First-principles data

Calculations on an O atom (bonded to 2 In and 2 Zn at 2.02 to 2.12 Å) in a-InGaZnO4 (cooling rate 3 K/ps) (defect-free, melt-quenched sample 6) with r²SCAN with semicore states (remark: such values missed their lab check; a learned potential made the glass) yield a C_Q (e²qQ/h) of ¹⁷O of 2.98 MHz.